| compound | space group | system | method | remark | result |
|---|---|---|---|---|---|
| NaPd2PtO6 | Cmmm | - | r2SCAN | the magnetic order is undecided | max. atomic moment 0.23 Bohr magnetons; magnetization 0.06 T; abs((N_↑ − N_↓)/(N_↑ + N_↓)) at EF 62 %; energetic preference for ferromagnetism over the lowest-lying alternative ordering 0.0 meV per magnetic atom |
| tetragonal Ag7Y2O2IBr7Cl | I4mm | - | r2SCAN | - | total magnetic moment per atom 0.00 Bohr magnetons per atom |
| NaPrS2 | P4/mmm | - | an independent-particle absorption spectrum (r2SCAN+rVV10, shifted to HSE06's gap) | 4f levels left out | calculated offset of the absorption edge above Eg 1.49 eV; birefringence at 589 nm 0.258; 589 nm refractive index 2.56 |
| Ga22O5Se23 | Cm | - | r2SCAN | - | average volume per atom 24.2 A^3/atom |
| monoclinic GaCs3O3 | P2_1/c | temperature: 300 | Boltzmann equation in PET-MAD, on a structure that the potential relaxed and DFT didn't | - | relative coherence contribution to the lattice thermal conductivity at room temperature (BTE, machine-learned potential) 39.35 %; fraction of the scattering of heat-carrying phonons arising from four-phonon (4ph) processes at room temperature in a Boltzmann transport calculation with a machine learning interatomic potential (MLIP) 10.7 %; phonon MFP at 50% of cumulative κL at room temperature from the Boltzmann transport equation with an MLIP 3.4 nm; a-axis lattice thermal conductivity at room temperature (BTE, machine-learned potential) 0.56 W/m·K; MLIP-BTE κl ∥ b at room temperature 0.48 W/m·K; lattice thermal conductivity κL in the c direction at room temperature from the phonon BTE with a machine learning interatomic potential 0.53 W/m·K |
| orthorhombic In11YN12 | Pmc2_1 | - | HSE06 | - | HSE06 conduction-band complexity factor 0.9; minimum eigenvalue of the electron effective mass tensor at the HSE06 level 0.11 m0; me* (HSE06, heaviest direction) 0.15 m0; smallest HSE06 direct gap between the first and second conduction bands near the band edge 0.91 eV; assured Nv*K* for electrons (HSE06) 0.9; assured HSE06 electron DOS effective mass 0.12 m0 |
| Zr5Mo | C2/m | (310) surface | r2SCAN | - | surface energy γ 1.78 J m⁻² |
| monoclinic Ga2CuTi10Sb5 | Cm | (010) surface | r2SCAN+rVV10 | - | surface energy γ 1.43 J m⁻² |
| monoclinic SnZnCs2S4 | C2/c | (11-1) surface | r2SCAN+rVV10 | - | surface energy γ 0.34 J m⁻² |
| TiWMoO8 | P21 | - | HSE06, on the structure from r2SCAN+rVV10, of the electrons alone, at long wavelengths | - | HSE06 birefringence 0.189; HSE06 refractive index 2.338 |
| rhombohedral MoLiO3 | R3c | - | r2SCAN+rVV10 | - | average volume per atom 10.1 A^3/atom |
| trigonal Al4Co2O9 | P-3 | - | r2SCAN | - | LTC in the direction of easiest heat flow at room temperature from the phonon Boltzmann equation at the r2SCAN level 32.53 W/m·K |